compound & space group & functional & electron effective mass [m_e] \\
\hline
KScZr$_2$O$_6$ & Pmm2 & GGA-PBE & 0.83 \\